Simulation summary

We ran PBE+D3(BJ) on TaIrS<sub>4</sub> (#31) and found that its lattice constant a is 3.461 Å, its lattice constant b is 11.23 Å, its lattice constant c is 11.48 Å, its density is 7.460 g/cm³, its mean distance to the nearest neighbour is 2.391 Å and its shortest distance from S to its first shell of neighbours is 2.345 Å. When potassium tantalum oxide (KTaO<sub>3</sub>) (#221) (+1.5% strain applied along the [110] axis) is calculated with MACE-MPA-0+D3(BJ) (machine-learned potential), the energy relative to the unstrained cell is 2.322 meV/atom and the uniaxial stress, positive in tension is 3.866 GPa.